DFT results

Zn2SiO4 (#121) | GGA-PBEsol | electron effective mass: 0.35 m0
MgBeZnTe3 (#156) | TASK | electron effective mass: 0.22 m0
Cd4Zn2Se5Te (Cm) | r2SCAN-L | electron effective mass: 0.10 m0
BeZn3SeTe3 (#38) | r2SCAN+D4 | electron effective mass: 0.16 m0